Simulation summary

| Crystal | Symmetry | measured | Theory | Result |
|---|---|---|---|---|
| MgHgZnF6 | P-31c, no. 163 | - | r²SCAN shifted to the HSE06 gap | long-wavelength refractive index 1.54; electronic part of the relative permittivity (εel) 2.38; n(589 nm) 1.56; long-wavelength Δn 0.006; Δn at 589 nm 0.005; Abbe number 51 |
| LiBa3TcO6 | C2/c, no. 15 | - | r²SCAN shifted to the HSE06 gap | long-wavelength refractive index 2.26; electronic part of the relative permittivity (εel) 5.09; long-wavelength Δn 0.230; Δn at 589 nm 1.679; direct absorption edge (α = 1 μm⁻¹) 1.66 eV; computed absorption onset relative to the band gap 0.20 eV |
| (NH4)2S5 | P2_1/c, no. 14 | - | r²SCAN+rVV10 shifted to the HSE06 gap | long-wavelength refractive index 2.07; electronic part of the relative permittivity (εel) 4.29; n(589 nm) 2.17; long-wavelength Δn 0.186; Δn at 589 nm 0.243; Abbe number 13 |
| SrZnOSe | P6_3mc, no. 186 | - | r²SCAN shifted to the HSE06 gap | long-wavelength refractive index 2.16; electronic part of the relative permittivity (εel) 4.68; n(589 nm) 2.26; long-wavelength Δn 0.165; Δn at 589 nm 0.209; Abbe number 16 |
| botallackite (Cu2(OH)3Cl) | - | refractive index = 1.775 (botallackite, at 589 nm, least principal value); Cu2(OH)3Cl (atacamite, Pnma): size of the birefringence = 0.05 (at 589 nm) | r²SCAN+rVV10 shifted to the HSE06 gap | long-wavelength refractive index 1.81; electronic part of the relative permittivity (εel) 3.27; n(589 nm) 1.85; long-wavelength Δn 0.072; Δn at 589 nm 0.093; Abbe number 24 |
| Na3NpV2S6 | C2/m | - | r²SCAN shifted to the HSE06 gap | long-wavelength refractive index 2.87; electronic part of the relative permittivity (εel) 8.26; n(589 nm) 2.80; long-wavelength Δn 0.869; Δn at 589 nm 0.831; direct absorption edge (α = 1 μm⁻¹) 0.90 eV |
| Cd2SnO4 | Pbam, no. 55 | - | r²SCAN shifted to the HSE06 gap | long-wavelength refractive index 2.07; electronic part of the relative permittivity (εel) 4.30; n(589 nm) 2.16; long-wavelength Δn 0.016; Δn at 589 nm 0.011; direct absorption edge (α = 1 μm⁻¹) 2.79 eV |
| Sr2Zn2O2TeS | P3m1, no. 156 | - | r²SCAN shifted to the HSE06 gap with spin–orbit coupling | long-wavelength refractive index 2.22; electronic part of the relative permittivity (εel) 4.95; n(589 nm) 2.33; long-wavelength Δn 0.164; Δn at 589 nm 0.206; direct absorption edge (α = 1 μm⁻¹) 3.15 eV |
| BaYb2NiO5 | Immm, no. 71 | - | r²SCAN+U shifted to the HSE06 gap | long-wavelength refractive index 2.00; electronic part of the relative permittivity (εel) 4.01; n(589 nm) 2.06; long-wavelength Δn 0.080; Δn at 589 nm 0.105; Abbe number 23 |
| RbPbCrF6 | P3, no. 143 | - | r²SCAN+U shifted to the HSE06 gap | long-wavelength refractive index 1.62; electronic part of the relative permittivity (εel) 2.62; n(589 nm) 1.63; long-wavelength Δn 0.039; Δn at 589 nm 0.042; Abbe number 56 |
| C4H7N3O | P2_1/c, no. 14 | - | r²SCAN+rVV10 shifted to the HSE06 gap | long-wavelength refractive index 1.64; electronic part of the relative permittivity (εel) 2.70; n(589 nm) 1.66; long-wavelength Δn 0.158; Δn at 589 nm 0.168; Abbe number 51 |
| NaSnBrCl2 | P2_1/m, no. 11 | - | r²SCAN+rVV10 shifted to the HSE06 gap | long-wavelength refractive index 2.05; electronic part of the relative permittivity (εel) 4.18; n(589 nm) 2.14; long-wavelength Δn 0.091; Δn at 589 nm 0.111; Abbe number 14 |
| GeSe | I4/m, no. 87 | GeSe (Pnma): refractive index = 4.25 (at 589 nm) | r²SCAN+rVV10 shifted to the HSE06 gap | long-wavelength refractive index 4.00; electronic part of the relative permittivity (εel) 16.0; n(589 nm) 5.04; long-wavelength Δn 1.684; Δn at 589 nm 2.273; direct absorption edge (α = 1 μm⁻¹) 1.52 eV |
| Na3PaSn2S6 | C2/m, no. 12 | - | r²SCAN shifted to the HSE06 gap | long-wavelength refractive index 2.58; electronic part of the relative permittivity (εel) 6.66; n(589 nm) 2.84; long-wavelength Δn 0.341; Δn at 589 nm 0.492; direct absorption edge (α = 1 μm⁻¹) 2.44 eV |
| La2CuTiSe5 | Cmc21 | - | r²SCAN shifted to the HSE06 gap | long-wavelength refractive index 3.12; electronic part of the relative permittivity (εel) 9.71; n(589 nm) 3.58; long-wavelength Δn 0.078; Δn at 589 nm 0.068; direct absorption edge (α = 1 μm⁻¹) 1.45 eV |
| Cs3CaSn2Br9 | P-3m1 | - | r²SCAN+rVV10 shifted to the HSE06 gap | long-wavelength refractive index 2.02; electronic part of the relative permittivity (εel) 4.08; n(589 nm) 2.17; long-wavelength Δn 0.004; Δn at 589 nm 0.005; direct absorption edge (α = 1 μm⁻¹) 2.73 eV |